{"formula": "HgMgP₄Pb₂", "sg": "No. 82", "xc": "PET-OMAD-S+D3(BJ) (machine-learned potential)", "bulk modulus B [GPa]": 58}
{"formula": "CaO₆V₂", "sg": "No. 15", "xc": "MS-PBEl", "calculated E_gap [eV]": 3.60}
{"formula": "Ga₂InTe₃", "case": "ultrathin sheet", "xc": "r²SCAN-L", "E_vac − E_CBM [eV]": 3.50}
{"formula": "GeIrTi", "sg": "No. 194", "case": "Ta_Ti center, 1 in 12", "xc": "r²SCAN+rVV10", "mean density of states in a window of roughly ±0.4 eV centred on E_F [states/eV per atom]": 0.561}
{"formula": "TaNb2W5", "sg": "I4/mmm", "case": "neutral Nb vacancy, 32-atom cell", "xc": "r²SCAN", "mean outward relaxation of the nearest neighbours around the defect [angstrom]": -0.037, "maximum change in position of a host atom [angstrom]": 0.043}
{"formula": "Cl₃CsGa", "sg": "No. 2", "case": "(010) facet, 13.3 Å film", "xc": "r²SCAN-L", "E_vac − E_CBM [eV]": 1.81}
{"formula": "CCrHfN", "sg": "No. 8", "xc": "r²SCAN+rVV10", "largest local magnetic moment (spin contribution) [Bohr magnetons]": 2.381}
{"formula": "Ag2Cu7", "sg": "I4/mmm", "case": "(110) surface, 7.7 Å film", "xc": "LDA", "work function φ [eV]": 4.92}
{"formula": "Li₃Mg", "sg": "No. 221", "case": "Al_Li center, 1 in 24", "xc": "HSE06", "mean density of states in a window of roughly ±0.4 eV centred on E_F [states/eV per atom]": 0.328}
{"formula": "Ta5Rh4Pd", "sg": "P4/mmm", "case": "(101) surface, 5.6 Å film", "xc": "HSE03", "remark": "doubtful", "mean density of states in a window of roughly ±0.2 eV centred on E_F [states/eV per atom]": 0.715}
{"formula": "CoGa₃Ti₂", "sg": "No. 194", "case": "(101̄0) facet, 4.3 Å film", "xc": "PBEsol+DMFT", "calculated E_gap [eV]": 0.00}
{"formula": "Pb4SSeTe2", "sg": "Pm", "case": "neutral S-on-Se antisite, 32-atom cell, from the pure elements", "xc": "MACE-MPA-0 (machine-learned potential)", "ΔE_f [eV]": 0.07}
{"formula": "Cs₂H₄Mg", "sg": "No. 139", "case": "neutral Oᵢ center, 63-atom cell", "xc": "HSE06", "calculated largest energy gap near the Fermi level [eV]": 4.051, "calculated energy of the lowest unoccupied state relative to the highest occupied state [eV]": 4.051}
{"formula": "Y6P3TeSe2", "sg": "P-1", "case": "As substituting for P (site 2 of 2), 1 in 9", "xc": "r²SCAN", "substitution energy [eV]": 0.20}
{"formula": "CoCu₅Sn₆", "sg": "No. 148", "xc": "HSE03", "mean density of states in a window of roughly ±0.4 eV centred on E_F [states/eV per atom]": 0.355}
{"formula": "AgHgRbSe₂", "sg": "No. 119", "xc": "r²SCAN", "bulk modulus B [GPa]": 27}